Computed values

| crystal | symmetry | method | RPA exfoliation energy [meV/Å²] |
|---|---|---|---|
| sodium aluminum tin phosphide (NaAlSnP<sub>2</sub>) | R3m | the RPA on parting layers (on PBEsol's orbitals, with r2SCAN+rVV10's spacing and relaxation) | 77.2 |